DFT results

At the r2SCAN+SOC level, TiAuAl2 [P4/mmm] shows a DOS near E_F (about ±0.2 eV) of 0.426 states/eV per atom and an average Fermi velocity of 5.291 10⁵ m/s.
At the GGA-PBEsol level, CsKO2Cl [Cm] (keeping the CsRbO2Cl lattice) shows a DOS near E_F (about ±0.2 eV) of 1.865 states/eV per atom.
At the LDA level, Ta5Fe [P4/mmm] (+2.4% biaxial strain in the (100) plane) shows a DOS near E_F (about ±0.2 eV) of 0.913 states/eV per atom, a spin polarization P close to the Fermi level of 4.23 % and a largest on-site spin moment of 0.518 μ_B.
At the r2SCAN+rVV10 level, LaInC [P4/nmm] (remark: doubtful) shows a DOS near E_F (about ±0.2 eV) of 0.501 states/eV per atom.
According to LDA, Nb2W5 [R-3m] (biaxially strained by +1% in the (0001) plane, cell otherwise fixed) has a DOS near E_F (about ±0.2 eV) of 0.405 states/eV per atom.
According to SOGGA, In2Ga2SbAs3 [P3m1] has a DOS near E_F (about ±0.2 eV) of 0.030 states/eV per atom.
According to LDA (VWN), Y4PNS2 [P2/m] has a DOS near E_F (about ±0.2 eV) of 0.307 states/eV per atom.
At the r2SCAN+SOC level, IrCoCuAl [F-43m] shows a DOS near E_F (about ±0.2 eV) of 0.578 states/eV per atom, a largest on-site spin moment of 1.544 μ_B and a maximum on-site orbital magnetic moment (absolute value) of 0.066 μ_B.
According to HSE, Ti2NiAl3 [P3m1] has a DOS near E_F (about ±0.2 eV) of 0.405 states/eV per atom.
According to rVV10, Ti3Se3S2Te [P1] has a DOS near E_F (about ±0.2 eV) of 0.338 states/eV per atom, an arithmetic mean of the Voigt and Reuss shear moduli of 21.57 GPa, an E_VRH of 53.56 GPa and an isotropic Poisson ratio (VRH) of 0.242.
According to r2SCAN+SOC, SrPdCd4 [P-6m2] has a DOS near E_F (about ±0.2 eV) of 0.501 states/eV per atom.
According to GGA-PBEsol, NiTeSe4 [P-1] has a DOS near E_F (about ±0.2 eV) of 0.546 states/eV per atom.
According to GAM, Nb4Mo3Pt [Pmmm] (+4.5% biaxial strain parallel to (001)) has a DOS near E_F (about ±0.2 eV) of 0.761 states/eV per atom, an energy relative to the unstrained structure of 66.47 meV atom⁻¹ and an average in-plane stress (tensile positive) of 13.56 GPa.
At the HSE12s+SOC level, TaIr [Pnma] shows a DOS near E_F (about ±0.2 eV) of 0.295 states/eV per atom.
At the TM level, Sn3Si2C3 [Fmm2] shows a DOS near E_F (about ±0.2 eV) of 0.565 states/eV per atom.
According to GGA-PBEsol, Lu2AsBi [R-3m] (+2.4% biaxial strain parallel to (0001)) has a DOS near E_F (about ±0.2 eV) of 0.173 states/eV per atom, an average Fermi velocity of 7.073 10⁵ m/s, an energy relative to the unstrained structure of 9.661 meV atom⁻¹ and an average in-plane stress (tensile positive) of 2.540 GPa.
At the BLYP level, YCu4Zn2 [I4/mmm] (+2.25% biaxial strain parallel to (001)) shows a DOS near E_F (about ±0.2 eV) of 0.455 states/eV per atom.
At the LDA level, Ir3Au [Cmmm] (keeping the Pt3Au lattice) shows a DOS near E_F (about ±0.2 eV) of 1.540 states/eV per atom.
According to GGA-PBEsol, TaTi3Sb2P2 [P3m1] (keeping the ZrTi3Sb2P2 lattice) has a DOS near E_F (about ±0.2 eV) of 0.426 states/eV per atom.
At the r2SCAN-L level, CuAl2 (copper dialuminide) [Cmmm] shows a DOS near E_F (about ±0.2 eV) of 0.354 states/eV per atom.
According to HSE, LaAu2B2C [I4/mmm] has a DOS near E_F (about ±0.2 eV) of 0.202 states/eV per atom, an arithmetic mean of the Voigt and Reuss shear moduli of 61.27 GPa, an E_VRH of 162.0 GPa, an elastic modulus C11 of 207.2 GPa, an elastic modulus C12 of 135.1 GPa and an elastic modulus C13 of 104.2 GPa.
According to WC, Pd2Cd3 [P-3m1] has a DOS near E_F (about ±0.2 eV) of 0.381 states/eV per atom.
At the r2SCAN+SOC level, CsAgAlF6 [C2] shows a DOS near E_F (about ±0.2 eV) of 0.613 states/eV per atom.
According to vdW-DF3-opt1, Ta4Ni3 [P6/mmm] has a DOS near E_F (about ±0.2 eV) of 0.904 states/eV per atom.